DFT results

Within PET-MAD, by classical dynamics, Ba₂O₇Ta₂ in Cmcm (temperature: 1600) is found to have a mean linear thermal expansion coefficient from 300 to 1600 K by molecular dynamics with a universal interatomic potential of 16.2 ppm/K.